Q: What does GGA-PBE give for perovskite barium zirconium trisulfide (001) (Pnma, no. 62) (14.1 Å film)?
A: The mean distance to the nearest neighbour is 2.596 Å, the distance between the film's outermost nuclei is 13.33 Å and the shortest distance between two atoms is 2.357 Å.

Q: What does PBE+D3(BJ) give for a 2D sheet of CdBiO2Cl (P2_1/m, no. 11) (1 layer)?
A: The mean distance to the nearest neighbour is 2.232 Å, the height between the outermost atoms is 6.053 Å, the lattice constant a is 4.263 Å and the lattice constant b is 7.512 Å.

Task: estimate the GGA-PBEsol result for a film with its surfaces parallel to the (010) planes of CoMnP2 (cobalt manganese phosphide) (about 10 Å thick (on the ordered crystal's own axes), with Sb for the outermost P).
Answer: mean distance to the nearest neighbour 2.291 Å, height between the outermost atoms 10.85 Å and distance from a replaced site to the nearest atom of the rest of the film 2.592 Å

Q: What does GGA-PBE give for the (0001) surface of GaP (R-3m) (12.9 Å film)?
A: The mean distance to the nearest neighbour is 2.339 Å, the distance between the film's outermost nuclei is 10.46 Å and the shortest distance between two atoms is 2.282 Å.

Q: What does GGA-PBEsol give for In4AlP3Sb2 (010) (R3m, no. 160) (4.3 Å film)?
A: The mean distance to the nearest neighbour is 2.500 Å, the distance between the film's outermost nuclei is 3.258 Å and the shortest distance between two atoms is 2.326 Å.

Q: What does GGA-PBE give for the (110) face of W-Cu compound WCu (P4/mmm, no. 123) (3.7 Å film)?
A: The mean distance to the nearest neighbour is 2.536 Å, the distance between the film's outermost nuclei is 1.769 Å and the shortest distance between two atoms is 2.498 Å.

Q: What does GGA-PBE give for the (010) surface of BiSb3Se2Te4 (Cm) (6.3 Å film)?
A: The mean distance to the nearest neighbour is 2.788 Å, the distance between the film's outermost nuclei is 5.572 Å and the shortest distance between two atoms is 2.597 Å.

Task: estimate the GGA-PBE result for the (100) face of Ir-Co-Ni compound IrCo2Ni (P2_1/m, no. 11) (10.3 Å film).
Answer: mean distance to the nearest neighbour 2.439 Å, distance between the film's outermost nuclei 8.844 Å and shortest distance between two atoms 2.328 Å

Task: estimate the PBE+D3(BJ) result for a 2D sheet of CoSO (P3m1, no. 156) (1 layer).
Answer: mean distance to the nearest neighbour 2.023 Å, height between the outermost atoms 2.201 Å and lattice constant a 3.011 Å

Task: estimate the GGA-PBEsol result for the (11-20) face of Rh-Co compound RhCo (P-6m2, no. 187) (7.8 Å film).
Answer: mean distance to the nearest neighbour 2.451 Å, distance between the film's outermost nuclei 6.534 Å and shortest distance between two atoms 2.382 Å

Q: What does GGA-PBE give for SnGeO4 (010) (P2_1/c, no. 14) (9.4 Å film)?
A: The mean distance to the nearest neighbour is 1.910 Å, the distance between the film's outermost nuclei is 9.105 Å and the shortest distance between two atoms is 1.825 Å.

Task: estimate the GGA-PBE result for the (11-20) surface of Ga2SbBi (R3m) (9.0 Å film).
Answer: mean distance to the nearest neighbour 2.709 Å, distance between the film's outermost nuclei 7.510 Å and shortest distance between two atoms 2.681 Å

Task: estimate the GGA-PBEsol result for the (010) face of Fe3NiSi2 (iron nickel silicide) (Amm2, no. 38) (5.8 Å film).
Answer: mean distance to the nearest neighbour 2.331 Å, distance between the film's outermost nuclei 4.147 Å and shortest distance between two atoms 2.249 Å

Q: What does PBE+D3(BJ) give for a 2D sheet of WMoS2Se2 (Cm, no. 8) (2 layers)?
A: The mean distance to the nearest neighbour is 2.446 Å, the height between the outermost atoms is 9.651 Å and the mean spacing of the layers is 6.258 Å.

Task: estimate the r²SCAN result for the (100) surface of Sc3InN4 (I4/mmm) (9.0 Å film).
Answer: mean distance to the nearest neighbour 2.210 Å, distance between the film's outermost nuclei 6.941 Å and shortest distance between two atoms 2.182 Å

Task: estimate the GGA-PBEsol result for TiP-type zirconium monoarsenide (11-20) (7.6 Å film).
Answer: mean distance to the nearest neighbour 2.612 Å, distance between the film's outermost nuclei 6.236 Å and shortest distance between two atoms 2.560 Å

Q: What does GGA-PBEsol give for the (001) face of galena (lead sulphide) (Fm-3m, no. 225) (14.8 Å film)?
A: The mean distance to the nearest neighbour is 2.827 Å, the distance between the film's outermost nuclei is 11.61 Å and the shortest distance between two atoms is 2.787 Å.

Task: estimate the GGA-PBEsol result for Li4NF (001) (I4_1/a, no. 88) (9.8 Å film).
Answer: mean distance to the nearest neighbour 1.897 Å, distance between the film's outermost nuclei 9.028 Å and shortest distance between two atoms 1.867 Å

Task: estimate the PBE+D3(BJ) result for a 2D sheet of NbWN2Cl2 (Cm, no. 8) (2 layers).
Answer: mean distance to the nearest neighbour 2.184 Å, height between the outermost atoms 8.459 Å and mean spacing of the layers 5.588 Å

Task: estimate the PBE+D3(BJ) result for a 2D sheet of PdTiMoS6 (palladium titanium molybdenum sulfide) (Cm, no. 8) (1 layer).
Answer: mean distance to the nearest neighbour 2.384 Å, height between the outermost atoms 3.651 Å, lattice constant a 3.130 Å and lattice constant b 17.89 Å

Task: estimate the PBE+D3(BJ) result for BiVSe4 (P2/m) (remark: doubtful: the cell's symmetry or starting geometry may have kept it from a lower structure).
Answer: mean distance to the nearest neighbour 2.555 Å

Task: estimate the GGA-PBEsol result for the (110) surface of Co2ZnGe (Fm-3m) (6.0 Å film).
Answer: mean distance to the nearest neighbour 2.409 Å, distance between the film's outermost nuclei 4.548 Å and shortest distance between two atoms 2.358 Å

Q: What does GGA-PBE give for the (111) face of Co (cobalt metal) (Fm-3m, no. 225) (4.0 Å film) (remark: doubtful)?
A: The mean distance to the nearest neighbour is 2.375 Å, the distance between the film's outermost nuclei is 1.911 Å and the shortest distance between two atoms is 2.375 Å.

Task: estimate the r²SCAN result for the (110) face of GaAs (gallium(III) arsenide) (18.4 Å film).
Answer: mean distance to the nearest neighbour 2.443 Å, distance between the film's outermost nuclei 16.51 Å and shortest distance between two atoms 2.420 Å